Task: estimate the r²SCAN ΔSCF on r²SCAN+rVV10 geometries result for a surface Hf atom (bonded to 7 O; 1.8 Å below the adsorbate-free surface's top heavy atom) beside reacted HBr (split into Br (on Hf) and H (on O)) on hydroxylated (-111) surface of monoclinic HfO2 with 2.3 terminal and 2.3 bridging OH groups per nm² (surface coverage 0.76 nm⁻²) (remark: its lab check passed, but had no case like this; other products may be lower; less sure for a transition metal in a compound).
Answer: EB(Hf 4f7/2) − EB(substrate Hf 4f7/2) 0.16 eV, Hf 4f7/2 CLS in the initial-state approximation, relative to the substrate peak 0.06 eV and Hf 4f7/2 final-state shift vs. the substrate line 0.10 eV